Computed values

With PBEsol, we obtain for Mn1 Rb1 Se2 in I-4m2 a lowest Γ-point phonon frequency excluding acoustic modes (imaginary reported as negative) of 75.89 cm-1.

Calculations on C3 S2 in Cmce with LDA (remark: doubtful: it relaxed to a cell whose proportions differ from the given one's by over 8%) yield a lowest Γ-point phonon frequency excluding acoustic modes (imaginary reported as negative) of 34.52 cm-1.

Calculations on S1 Se5 Sn1 Ti2 in P3m1 with r2SCAN+D3(BJ) yield a lowest Γ-point phonon frequency excluding acoustic modes (imaginary reported as negative) of 19.37 cm-1.

With PET-OMat-S (machine-learned potential), we obtain for Al3 V1 Zr2 in R-3m (ε = +2.4% along [0001], all other strain components zero) a lowest Γ-point phonon frequency excluding acoustic modes (imaginary reported as negative) of 113.8 cm-1.